Simulation summary

AlZn3Cu4 in I4/mmm by r²SCAN -> mean Bader atomic volume of copper 13.9 Å^3, mean Bader atomic volume of zinc 12.3 Å^3, mean Bader atomic volume of aluminum 8.0 Å^3
Li3FeAl2O6 in C2/m by r2SCAN+U shifted to the HSE06 gap -> refractive index in the long-wavelength limit 1.81, clamped-ion dielectric permittivity ε(∞) 3.29, n(589 nm) 1.85, long-wavelength birefringence 0.083, double refraction for 589 nm light 0.094, Abbe number 34
CrAl2La3O9 in P-3m1 by HSE -> maximum absolute site-projected moment within Cr spheres 2.37 Bohr magnetons
ZnAg2La6 in P-3m1 by r²SCAN -> interband imaginary permittivity ε″ at 3 eV 8.3, interband imaginary permittivity ε″ at 5 eV 4.7